Computed values

RPBE ΔSCF on r2SCAN+rVV10 geometries gives a C atom (in CH3; bonded to 3 H, and to 3 Ru of the surface) of reacted Pt(MeCp)Me3 (split into C2H6Pt (on Ru), C6H7 (on Ru) and CH3 (on Ru)) on bare Ru(0001) surface (coverage 0.99 per nm²) (remark: not checked against measurements; other products may be lower) a C 1s BE shift (adsorbate-free surface WF added, ref. C bonded to 3 H and Pt in MeCpPtMe3 gas) of -0.13 eV.
r2SCAN+rVV10 predicts that wurtzite GaN with Ca on 12.5% of the cation sites and Ge on 12.5% of the cation sites (stress-free, one quasi-random Ga36Ca6Ge6N48 cell) (remark: not checked against measurements) has an ε11^S (static, ⊥ c) of 10.43 and a static dielectric tensor component ε33 at fixed strain of 11.17.
LAK with a full core hole on r2SCAN geometries predicts that an O atom (of a hydroxyl; neighbours Ga at 1.95 Å (which has 4 O), Zn at 2.00 Å (5 O), Zn at 2.22 Å (4 O); H at 1.003 Å; 1.0 Å from the defect) at interstitial H (charge +1; as a hydroxyl; nearest metals Ga at 2.3 Å, Zn at 2.4 Å, Zn at 2.5 Å, Zn at 2.7 Å and Ga at 2.9 Å) in amorphous In-Ga-Zn oxide (In:Ga:Zn = 1:3:2) (1 eV broadening, energy scale calibrated to ZnO's measured peak) (remark: not checked against measurements; a learned potential made the glass; includes a lasting rearrangement of the glass) has an O K-edge absorption intensity at the top of peak 1 of 3 (as a cross section) of 1.36 Mb, a maximum cross-section σ_max of O K-edge absorption peak 2 of 3 of 1.10 Mb and an absolute height of the 3rd of 3 oxygen K-edge absorption peaks of 0.55 Mb.
HSE06 on r2SCAN geometries gives an O atom (bonded to 2 In and 2 Zn; 3.01 Å from the defect) at interstitial H (charge -1; as H on metal; nearest metals In at 1.8 Å, Zn at 2.6 Å, In at 3.1 Å, Zn at 3.1 Å and Zn at 3.1 Å) in amorphous In-Zn oxide (In:Zn = 1:1) (remark: such values missed their lab check; a learned potential made the glass; usually not the lowest form at this charge) a ¹⁷O quadrupole coupling constant (C_Q) of -2.16 MHz.
r²SCAN gives an In atom (bonded to 6 O; 3.22 Å from the defect) at an O vacancy (charge 0; the missing O was bonded to 2 In and 1 Ga; nearest metals Ga at 1.7 Å, In at 1.9 Å, In at 2.4 Å, In at 3.0 Å and Ga at 3.1 Å) in amorphous In-Ga-O with In:Ga = 2:1 (remark: not checked against measurements; a learned potential made the glass; with the core hole its sign may differ) an initial-state indium 1s core-electron binding energy minus its mean value in the film without defects of -0.12 eV and an In 1s binding energy shift in the initial-state approximation, relative to the same atom without the defect of -0.12 eV.
r2SCAN on r2SCAN+rVV10 geometries predicts that a surface O atom (bonded to 2 Al, and to Ta of the adsorbate; 0.1 Å above the adsorbate-free surface's top heavy atom; one of 2 alike) beside the adsorbed product of the step O-H* + O-TaCl4* → (O)2TaCl3* + HCl (earlier: TaCl5 binds at O-H and loses Cl as HCl) on hydroxylated α-Al2O3(0001) slab carrying 15.3 bridging OH groups per square nanometer of surface (coverage 0.73 per nm²) (remark: the product may have lower forms) has a Q_Bader of O (ground state) of -1.34 e and a Bader charge of O with the core hole (hole charge included) of -0.82 e.
r²SCAN gives S(i) diffusion in WSi2 in I4/mmm (at the highest saddle for diffusion within the (001) plane, S next to 2 Si and 3 W) a lower local-mode energy ħω_⊥ of sulfur transverse to the path (frozen host) of 55 meV and an upper local-mode energy ħω_⊥ of sulfur transverse to the path (frozen host) of 79 meV.
HSE06 predicts that a Si dangling bond (backed by three Si, a model of the Pb1 centre) with Sb in place of the Si near the interface of interface between Si4O5N2 and Si(001) (1.1 Å into the Si from interface 2) (remark: one site in one model) has an integrated spin density in charge state 0 of 0.00 Bohr magnetons, a shortest bond distance from the Sb atom, to a neighbouring Si, charge state 0 of 2.529 angstrom and an IAO charge of the Sb atom, charge state 0 of 0.07 e.
r2SCAN+rVV10 gives the band of the symmetric C-H stretch of CH3 bonded to Si (3 modes per cell) at the reacting site after the step O-H* + SiMe3(NMe2) → O-SiMe3* + HNMe2 on OH-terminated amorphous HfO2 (6.7 OH nm⁻²) (1.2 nm² cell) (remark: such values missed their lab check in r2SCAN+rVV10; one small patch, and a learned potential made the glass; the product may have lower forms) an ω_harm (lowest mode of the band) of 2994 cm^-1 and a harmonic vibrational frequency of the band's highest mode of 3009 cm^-1.
r2SCAN with HSE06 band edges predicts that zirconium-site cobalt in t-ZrO2 (in the growth that favours it most, with chemical potentials relative to the elements of -1.77 eV for Co and -8.96 eV for Zr) (remark: not checked against measurements) has a charge-state +6 formation energy (EF at the VB maximum) of -5.27 eV, a charge-state +4 formation energy (EF at the VB maximum) of -3.06 eV, a charge-state +3 formation energy (EF at the VB maximum) of -1.79 eV, a charge-state +2 formation energy (EF at the VB maximum) of -0.28 eV, a charge-state +1 formation energy (EF at the VB maximum) of 1.35 eV and a charge-state 0 formation energy (EF at the VB maximum) of 2.53 eV.
RPBE at r2SCAN's lattice gives the complex formed by aluminum-site boron and aluminum-site yttrium in w-AlN (charge +1, Cs symmetry, local vibrational mode: the 2nd highest of 2) a harmonic vibrational frequency of 974 cm^-1.
r²SCAN gives an O atom (bonded to 1 In and 3 Zn; 3.11 Å from the defect) at an O vacancy holding one H (charge +1; as H on metal; the missing O was bonded to 3 Zn; nearest metals Zn at 1.7 Å, Zn at 1.8 Å, Zn at 2.7 Å, Zn at 2.9 Å and Zn at 3.2 Å) in amorphous In-Zn-O with In:Zn = 1:2 (remark: not checked against measurements; a learned potential made the glass; without the cell's charged background, about 0.2 eV higher per unit of positive charge; with the core hole its sign may differ) an initial-state oxygen 1s core-electron binding energy minus its mean value in the film without defects of 0.07 eV and an O 1s binding energy shift in the initial-state approximation, relative to the same atom without the defect of -0.12 eV.
r²SCAN predicts that an O atom (of a hydroxyl; neighbours In at 2.23 Å (which has 5 O), In at 2.27 Å (6 O), In at 2.42 Å (6 O); H at 0.993 Å; 0.99 Å from the defect) at interstitial H (charge -1; as a hydroxyl; nearest metals In at 2.6 Å, In at 2.7 Å, In at 2.7 Å, In at 2.8 Å and In at 2.9 Å) in am-In2O3 (remark: not checked against measurements; a learned potential made the glass; it may ionize in a larger cell; metals trap two of the electrons, and in HSE06 such forms are almost never as stable as charge +1; includes a lasting rearrangement of the glass; without the cell's charged background, about 0.2 eV higher per unit of positive charge; with the core hole its sign may differ) has an initial-state oxygen 1s core-electron binding energy minus its mean value in the film without defects of 0.14 eV and an O 1s binding energy shift in the initial-state approximation, relative to the same atom without the defect of -0.15 eV.
r2SCAN on HSE06 geometries gives Cl on C's site next to Ti on Si's site in 4H-SiC in P63mc (4H polytype, charge -1, spin 1, on the quasi-cubic site of C and the quasi-cubic site of Si, about Cs symmetry) a combined contribution of all carbon atoms to the net spin magnetisation of 0.32 electrons, a combined contribution of all chlorine atoms to the net spin magnetisation of 0.08 electrons, a combined contribution of all silicon atoms to the net spin magnetisation of 0.41 electrons and a combined contribution of all titanium atoms to the net spin magnetisation of 1.19 electrons.
HSE06 on r2SCAN geometries predicts that P63mc InN containing 2.0×10²¹ cm⁻³ of Ge_In substitutional defects (6.25% of In sites) (periodic array of neutral dopants, at the undoped r2SCAN lattice, no spin-orbit coupling) (remark: this method missed its lab check) has a calculated shift in bandgap energy from the undoped to the doped crystal (host-like band edges) of -0.294 eV.
HSE06-D3(BJ)//r2SCAN+rVV10 gives the reaction N-GaMe2* + NH3 + NH3 → N-GaMe(NH2)* + CH4 + NH3 (co-reactant's ligand exchange; following N-H* + GaMe3 → N-GaMe2* + CH4; the grafted Ga is bonded to one N and one NH2 of the surface) on GaN(10-10), with one NH2 on each top Ga and one H on each top N (0.99 nm² cell) a calculated E_LUMO − E_HOMO of the thin slab before the step (surface states counted) of 3.57 eV, a highest occupied level of the slab relative to the vacuum level before the reaction of -5.82 eV, a lowest unoccupied energy level of the starting slab with respect to vacuum of -2.25 eV, a calculated gap between the highest occupied and lowest unoccupied levels of the thin slab at the transition state (surface states included) of 3.46 eV, a calculated thin-slab band gap including surface states after the reaction and removal of any gaseous product of 3.49 eV and a vacuum-aligned highest occupied eigenvalue of the slab in the final state without any gas-phase product of -5.67 eV.